otherwise adsorbate-free Ge(001)-(2×1), reaction SiH2* → SiH* + H* (decomposition of an adsorbed fragment; the group's H moves to a surface Ge atom that is bonded to its site) bridging neighbouring atoms of two dimers in one row (Ge and Sn), 2.56 nm² supercell by HSE06-D3(BJ)//r²SCAN+rVV10 (remark: r2SCAN+rVV10 missed its lab check on barriers; the surface rearranged as it relaxed) → activation barrier (from the start of the path) 0.98 eV
an antiparallel bilayer of SnSe2 sliding from AbC AcB to AbC BaC stacking, sites lettered from the bottom, anions in capitals by r²SCAN+rVV10 (remark: not checked against measurements) → energy of a shear domain wall (Frenkel-Kontorova model) 0.749 eV/nm, energy of a tensile domain wall (Frenkel-Kontorova model) 1.218 eV/nm, width of a tensile domain wall (Frenkel-Kontorova model) 5.86 nm